spinel In2ZnO4 [#227] was studied in DFT (PBEsol), where its ρ_calc equals 6.725 g/cm³, its average nearest-neighbor distance ⟨dNN⟩ equals 2.065 Å, its a-axis lattice constant equals 8.918 Å and its mean bond length between the O site and its 4 nearest neighbours equals 2.139 Å. Within DFT (PBEsol), TiSiO4 [#109] is found to have a ρ_calc of 4.259 g/cm³, an average nearest-neighbor distance ⟨dNN⟩ of 1.792 Å, an a-axis lattice constant of 6.179 Å, a cell length c of 5.717 Å and a mean bond length between the Ti site and its 6 nearest neighbours of 1.940 Å. CuW [#123] was studied in DFT (PBE) (remark: doubtful), where its ρ_calc equals 14.64 g/cm³. Within DFT (PBE), Si2P2O [#36] is found to have a ρ_calc of 2.350 g/cm³, an average nearest-neighbor distance ⟨dNN⟩ of 1.896 Å, an a-axis lattice constant of 10.09 Å, a lattice constant b of 6.364 Å, a cell length c of 5.905 Å and a mean bond length between the P site and its 3 nearest neighbours of 2.254 Å. Within DFT (PBE), Sc3In3B2N8 [#156] is found to have a ρ_calc of 4.838 g/cm³, an average nearest-neighbor distance ⟨dNN⟩ of 1.924 Å, an a-axis lattice constant of 3.357 Å, a cell length c of 21.56 Å and a mean bond length between the Sc site and its 4 nearest neighbours of 2.081 Å. Mn [#229] was studied in DFT (PBE) (remark: not the ground state), where its ρ_calc equals 8.344 g/cm³, its average nearest-neighbor distance ⟨dNN⟩ equals 2.422 Å, its a-axis lattice constant equals 2.796 Å and its mean bond length between the Mn site and its 8 nearest neighbours equals 2.422 Å. Experiment gives Mn (alpha, I-43m) a density of 7.44 g/cm³ (293 K). Within DFT (PBEsol), CdMg3O4 [#221] ((001) biaxial strain, ε = -1%) is found to have a ρ_calc of 4.934 g/cm³, an average nearest-neighbor distance ⟨dNN⟩ of 2.176 Å, a minimum first-shell coordination distance d_min of Cd of 2.176 Å, a longest center-to-vertex distance in the Cd coordination polyhedron of 2.216 Å and an out-of-plane strain normal to (001) of 0.814 %. MoP2 [#194] was studied in DFT (r2SCAN), where its ρ_calc equals 5.793 g/cm³, its average nearest-neighbor distance ⟨dNN⟩ equals 2.431 Å, its a-axis lattice constant equals 3.954 Å, its cell length c equals 13.37 Å and its mean bond length between the P site and its 3 nearest neighbours equals 2.408 Å. Within DFT (PBE), chalcopyrite AlCuS2 [#122] is found to have a ρ_calc of 3.397 g/cm³, an average nearest-neighbor distance ⟨dNN⟩ of 2.296 Å, an a-axis lattice constant of 5.348 Å, a cell length c of 10.57 Å and a mean bond length between the Al site and its 4 nearest neighbours of 2.284 Å. In experiments on it, the density is 3.47 g/cm³ (chalcopyrite) and a = 5.323, c = 10.44 Å (chalcopyrite, 298 K). Within DFT (PBEsol), CdZn3Se4 [Pm] is found to have a ρ_calc of 5.440 g/cm³, an average nearest-neighbor distance ⟨dNN⟩ of 2.462 Å, an a-axis lattice constant of 6.671 Å, a lattice constant b of 4.051 Å, a cell length c of 7.054 Å and a conventional unit cell angle β of 90.06 °. GaIn3P4 [#215] ((001) biaxial strain, ε = -1%) was studied in DFT (PBEsol), where its ρ_calc equals 4.703 g/cm³, its average nearest-neighbor distance ⟨dNN⟩ equals 2.435 Å, its minimum first-shell coordination distance d_min of P equals 2.379 Å, its longest center-to-vertex distance in the P coordination polyhedron equals 2.529 Å and its out-of-plane strain normal to (001) equals 1.044 %. Within DFT (PBEsol), AlInN2 [#187] is found to have a ρ_calc of 5.601 g/cm³, an average nearest-neighbor distance ⟨dNN⟩ of 2.053 Å, an a-axis lattice constant of 3.555 Å, a cell length c of 4.600 Å and a mean bond length between the In site and its 3 nearest neighbours of 2.053 Å. Within r2SCAN+D3(BJ), Sb4SeS [#164] is found to have a ρ_calc of 6.088 g/cm³, an average nearest-neighbor distance ⟨dNN⟩ of 2.836 Å, an a-axis lattice constant of 4.094 Å, a cell length c of 22.48 Å and a mean bond length between the Sb site and its 6 nearest neighbours of 3.023 Å. LiAgCu [Imma] was studied in DFT (PBE), where its ρ_calc equals 5.953 g/cm³, its average nearest-neighbor distance ⟨dNN⟩ equals 2.674 Å, its a-axis lattice constant equals 4.930 Å, its cell length c equals 7.277 Å and its mean bond length between the Ag site and its 12 nearest neighbours equals 2.831 Å. Within DFT (PBEsol), Ba2ZrTiO6 [P4/mmm] is found to have a ρ_calc of 6.245 g/cm³, an average nearest-neighbor distance ⟨dNN⟩ of 2.174 Å, an a-axis lattice constant of 5.749 Å, a cell length c of 4.101 Å and a mean bond length between the Ba site and its 12 nearest neighbours of 2.883 Å. cubic GeTe [Fm-3m] was studied in DFT (r2SCAN), where its ρ_calc equals 6.232 g/cm³, its average nearest-neighbor distance ⟨dNN⟩ equals 2.988 Å, its a-axis lattice constant equals 5.976 Å and its mean bond length between the Te site and its 6 nearest neighbours equals 2.988 Å. Measurements on it find a density of 6.16 g/cm³ (cubic, 298 K) and a = 6.01 Å (β, rock-salt, high-temperature phase, stable above 630-700 K). MgCdSSe [#156] was studied in DFT (PBE), where its ρ_calc equals 3.903 g/cm³, its average nearest-neighbor distance ⟨dNN⟩ equals 2.553 Å, its a-axis lattice constant equals 4.210 Å, its cell length c equals 6.868 Å and its mean bond length between the Mg site and its 4 nearest neighbours equals 2.540 Å. Within DFT (PBE), B1 SiC is found to have a ρ_calc of 3.983 g/cm³, an average nearest-neighbor distance ⟨dNN⟩ of 2.029 Å, an a-axis lattice constant of 4.059 Å and a shortest Si–X distance (X any atom) of 2.029 Å. Experiment gives SiC (phase not stated) a density of 3.21 g/cm³ (platelets). Within DFT (PBE), Al3GaO6 [R3] is found to have a ρ_calc of 4.513 g/cm³, an average nearest-neighbor distance ⟨dNN⟩ of 1.887 Å, an a-axis lattice constant of 4.872 Å, a cell length c of 13.24 Å and a mean bond length between the Al site and its 6 nearest neighbours of 1.936 Å. Within DFT (PBE), PbTaCSn [P3m1] is found to have a ρ_calc of 9.753 g/cm³, an average nearest-neighbor distance ⟨dNN⟩ of 2.339 Å, an a-axis lattice constant of 3.388 Å, a cell length c of 8.889 Å and a d_avg (Ta site to first-shell neighbours) of 1.962 Å. Within DFT (PBEsol), Sn2SiC3 [#8] is found to have a ρ_calc of 5.004 g/cm³, an average nearest-neighbor distance ⟨dNN⟩ of 1.882 Å, an a-axis lattice constant of 15.35 Å, a lattice constant b of 2.853 Å, a cell length c of 4.800 Å and a conventional unit cell angle β of 107.8 °. Within DFT (PBE), Ta4PBr [#99] is found to have a ρ_calc of 11.66 g/cm³, an average nearest-neighbor distance ⟨dNN⟩ of 2.732 Å, an a-axis lattice constant of 3.348 Å and a mean bond length between the P site and its 5 nearest neighbours of 2.576 Å. Within DFT (PBE), Ga2ScBAs4 [#6] is found to have a ρ_calc of 4.606 g/cm³, an average nearest-neighbor distance ⟨dNN⟩ of 2.317 Å, an a-axis lattice constant of 6.635 Å, a lattice constant b of 3.874 Å, a cell length c of 6.943 Å and a conventional unit cell angle β of 90.03 °. Zn2MgS3 [#44] was studied in DFT (LDA), where its ρ_calc equals 3.525 g/cm³, its average nearest-neighbor distance ⟨dNN⟩ equals 2.317 Å, its a-axis lattice constant equals 3.811 Å, its lattice constant b equals 11.47 Å, its cell length c equals 5.417 Å and its mean bond length between the S site and its 4 nearest neighbours equals 2.341 Å.